Formula  Space group  Theory  Result
C14H14BrN  P-1  r²SCAN+rVV10  Br quadrupolar coupling constant CQ (absolute value) 545 MHz; frequency of the uppermost Br NQR line 273 MHz
V4InGeN2  P-6m2  r²SCAN  Ge quadrupolar coupling constant CQ (absolute value) 93.3 MHz; frequency of the uppermost Ge NQR line 15.6 MHz; electric field gradient Vzz at N -0.12 ×10²¹ V/m²; electric field gradient asymmetry η at the nitrogen nucleus 0.00; N quadrupolar coupling constant CQ (absolute value) 0.059 MHz; frequency of the uppermost N NQR line 0.044 MHz
SrZn2P2  P-3m1  r²SCAN  Zn quadrupolar coupling constant CQ (absolute value) 3.76 MHz; frequency of the uppermost Zn NQR line 1.13 MHz; electric field gradient Vzz at P -1.17 ×10²¹ V/m²; electric field gradient asymmetry η at the phosphorus nucleus 0.00
LaMgBi2  P4/nmm  r²SCAN+rVV10  Mg quadrupolar coupling constant CQ (absolute value) 0.636 MHz; frequency of the uppermost Mg NQR line 0.191 MHz
Rh2ZnIn  P4/mmm  r²SCAN  In quadrupolar coupling constant CQ (absolute value) 11.1 MHz; frequency of the uppermost In NQR line 1.85 MHz
Fr2K2OI2  I4/mmm  r²SCAN+rVV10  I quadrupolar coupling constant CQ (absolute value) 22.1 MHz; frequency of the uppermost I NQR line 6.62 MHz
ordered Rb0.5Li0.5BiSe2  Cmcm  r²SCAN+rVV10  Li quadrupolar coupling constant CQ (absolute value) 0.080 MHz; frequency of the uppermost Li NQR line 0.044 MHz; electric field gradient Vzz at Bi 2.30 ×10²¹ V/m²; electric field gradient asymmetry η at the bismuth nucleus 0.25; Bi quadrupolar coupling constant CQ (absolute value) 23.5 MHz; frequency of the uppermost Bi NQR line 3.89 MHz
SrRh6Ge3Si  P-6m2  r²SCAN  Ge quadrupolar coupling constant CQ (absolute value) 38.4 MHz; frequency of the uppermost Ge NQR line 6.36 MHz; electric field gradient Vzz at Si 0.76 ×10²¹ V/m²; electric field gradient asymmetry η at the silicon nucleus 0.00
Mg2Ni3Al  R-3m  r²SCAN  Ni quadrupolar coupling constant CQ (absolute value) 19.9 MHz; frequency of the uppermost Ni NQR line 10.5 MHz; electric field gradient Vzz at Al -3.87 ×10²¹ V/m²; electric field gradient asymmetry η at the aluminum nucleus 0.00; Al quadrupolar coupling constant CQ (absolute value) 13.7 MHz; frequency of the uppermost Al NQR line 4.11 MHz
SrTiSi2O7  Cmcm  r²SCAN  Ti quadrupolar coupling constant CQ (absolute value) 8.23 MHz; frequency of the uppermost Ti NQR line 1.74 MHz; electric field gradient Vzz at Si 2.35 ×10²¹ V/m²; electric field gradient asymmetry η at the silicon nucleus 0.83
SrScIn  P4/nmm  r²SCAN  Sc quadrupolar coupling constant CQ (absolute value) 12.7 MHz; frequency of the uppermost Sc NQR line 2.72 MHz; electric field gradient Vzz at In 9.90 ×10²¹ V/m²; electric field gradient asymmetry η at the indium nucleus 0.00; In quadrupolar coupling constant CQ (absolute value) 185 MHz; frequency of the uppermost In NQR line 30.8 MHz
C21H16ClNO  P-1  r²SCAN+rVV10  N quadrupolar coupling constant CQ (absolute value) 3.31 MHz; frequency of the uppermost N NQR line 2.95 MHz; electric field gradient Vzz at Cl 35.3 ×10²¹ V/m²; electric field gradient asymmetry η at the chlorine nucleus 0.13; Cl quadrupolar coupling constant CQ (absolute value) 69.7 MHz; frequency of the uppermost Cl NQR line 35.0 MHz
BaIn2Al  Cmcm  r²SCAN  In quadrupolar coupling constant CQ (absolute value) 108 MHz; frequency of the uppermost In NQR line 18.0 MHz; electric field gradient Vzz at Al -0.67 ×10²¹ V/m²; electric field gradient asymmetry η at the aluminum nucleus 0.06; Al quadrupolar coupling constant CQ (absolute value) 2.37 MHz; frequency of the uppermost Al NQR line 0.712 MHz
NiHfSnS3  Cmcm  r²SCAN+rVV10  Hf quadrupolar coupling constant CQ (absolute value) 859 MHz; frequency of the uppermost Hf NQR line 181 MHz; electric field gradient Vzz at Sn 24.0 ×10²¹ V/m²; electric field gradient asymmetry η at the tin nucleus 0.80
SrGaAtO6  P-31c  r²SCAN  O quadrupolar coupling constant CQ (absolute value) 8.40 MHz; frequency of the uppermost O NQR line 2.44 MHz
lithium tetrachloroaluminate  P2_1/c  r²SCAN  Al quadrupolar coupling constant CQ (absolute value) 3.11 MHz; frequency of the uppermost Al NQR line 0.849 MHz
Cs2HfBrCl5  I4mm  r²SCAN+rVV10  Hf quadrupolar coupling constant CQ (absolute value) 351 MHz; frequency of the uppermost Hf NQR line 75.3 MHz; electric field gradient Vzz at Br 12.5 ×10²¹ V/m²; electric field gradient asymmetry η at the bromine nucleus 0.00; Br quadrupolar coupling constant CQ (absolute value) 93.6 MHz; frequency of the uppermost Br NQR line 46.8 MHz
SrMg2Zn4  I4/mmm  r²SCAN  Mg quadrupolar coupling constant CQ (absolute value) 0.565 MHz; frequency of the uppermost Mg NQR line 0.170 MHz; electric field gradient Vzz at Zn -2.23 ×10²¹ V/m²; electric field gradient asymmetry η at the zinc nucleus 0.34; Zn quadrupolar coupling constant CQ (absolute value) 6.57 MHz; frequency of the uppermost Zn NQR line 1.93 MHz
MgPd2Ag  P4/mmm  r²SCAN  Pd quadrupolar coupling constant CQ (absolute value) 101 MHz; frequency of the uppermost Pd NQR line 28.8 MHz; electric field gradient Vzz at Ag -3.85 ×10²¹ V/m²; electric field gradient asymmetry η at the silver nucleus 0.00
ZrTiSnO6  P42nm  r²SCAN  Ti quadrupolar coupling constant CQ (absolute value) 12.0 MHz; frequency of the uppermost Ti NQR line 2.36 MHz; electric field gradient Vzz at Sn -4.83 ×10²¹ V/m²; electric field gradient asymmetry η at the tin nucleus 0.06
Mg10Zn3Ga3  P-62m  r²SCAN  Ga quadrupolar coupling constant CQ (absolute value) 24.5 MHz; frequency of the uppermost Ga NQR line 12.9 MHz
Cs2UOBr5  I4mm  r²SCAN+U  O quadrupolar coupling constant CQ (absolute value) 0.114 MHz; frequency of the uppermost O NQR line 0.034 MHz
CuAgZn  P4/nmm  r²SCAN  Zn quadrupolar coupling constant CQ (absolute value) 0.644 MHz; frequency of the uppermost Zn NQR line 0.193 MHz
Ca2Au3Al4Ge  P-4m2  r²SCAN  Ge quadrupolar coupling constant CQ (absolute value) 54.2 MHz; frequency of the uppermost Ge NQR line 9.04 MHz